Calculated properties

compound, space group, system, method, remark, result
K2NaLiTe2, P-4m2, -, r²SCAN, -, cell parameter a 4.955 Å; unit-cell parameter c 8.001 Å; crystal density 3.071 g/cm³; mean nearest-neighbor separation 3.192 Å; mean interatomic distance between tellurium and its 4 nearest neighbouring atoms 3.011 Å
CaMgAgY, "F-43m, No. 216", +3.6% axial strain along [110] at fixed cross-section, HSE, without LO-TO splitting, highest optical phonon frequency at Γ 220 cm⁻¹
Mg4PbSiO8, "P3m1, No. 156", -, TASK, -, electron band mass 0.68 m_e
Bi4As2SeS3, "Cm, No. 8", -, HSE, doubtful: it includes the strain energy of another functional's geometry, energy relative to the composition-weighted average of Bi2AsS2 and Bi2AsSe2 in their C2/m forms 3.513 meV per atom
SrMnCuP2, "I-4m2, No. 119", -, GGA-PBEsol, not the ground state, lowest zone-centre optic mode frequency (negative when imaginary) 114.5 cm⁻¹
Au2AgCu, P4/mmm, -, GGA-PBEsol, -, density of electronic states g(E) within roughly 0.2 eV on either side of the Fermi level 0.289 states/eV per atom; Fermi velocity averaged over the Fermi surface 10.55 10⁵ m/s; shear modulus (VRH average) 33.95 GPa; Hill Young's modulus EH 95.02 GPa; C11 189.9 GPa; C12 130.3 GPa
wurtzite-kesterite silver zinc tin sulfide, -, biaxially strained by +1.5% in the (001) plane, N12, -, total energy per atom referenced to zero strain 2.489 meV per atom; mean in-plane normal stress in the tension-positive convention 1.340 GPa
PbCdSn2Se4, "Pmmm, No. 47", "[100], [010] shear strain component = +3.38%", LDA, -, total energy per atom referenced to zero strain 1.421 meV per atom; shear stress τ 0.567 GPa
In4SeS3, Pm, -, rVV10, doubtful: the gap is so narrow that the bands may be inverted, reciprocal of the direction-averaged inverse hole effective mass 0.101 m_e
In4NP2As, "Pm, No. 6", -, MACE-MPA-0 (machine-learned potential), -, atomic volume 23.9 A^3/atom
WAuNi2, I-4m2, -, EAM (force field), -, atomic volume 13.8 A^3/atom
Ag2GeTe2S, Cmc21, -, r²SCAN, -, cell parameter a 13.21 Å; cell parameter along the b axis 7.403 Å; unit-cell parameter c 6.861 Å; crystal density 5.698 g/cm³; mean nearest-neighbor separation 2.471 Å